DFT results

rev-vdW-DF2 predicts that ordered K$_{0.5}$Na$_{2.5}$Sb [P3m1] (remark: doubtful: it includes the strain energy of another functional's geometry) has an energy of mixing from Na3Sb and K3Sb in the P63/mmc structure of 5.074 meV/atom.